Formula  Symmetry  Method  Incompressibility [GPa]
orthorhombic S4Sc4Se  #20  DFT (r2SCAN)  82
monoclinic S6SbSc3  #12  r2SCAN+rVV10  57
Cs2B6H6  Fm-3m  DFT (r2SCAN)  14
rhombohedral HfLa4N5  #166  DFT (r2SCAN)  152
monoclinic Mg3SeTe2  #9  r2SCAN+rVV10  42
CsPt5Ga8  P-3m1  DFT (r2SCAN)  78
rhombohedral CsN5Sc2Zr2  #166  DFT (r2SCAN)  156
Sr3Cu2Al2O5Se2  I4/mmm  DFT (r2SCAN)  107
tetragonal LiMn3Sb2  #129  DFT (r2SCAN)  44
tetragonal AlRe4V3  #139  DFT (r2SCAN)  285
hexagonal Al3C3Nd  #194  DFT (r2SCAN)  159
orthorhombic Nb2NiO6  #60  r2SCAN+U+rVV10  172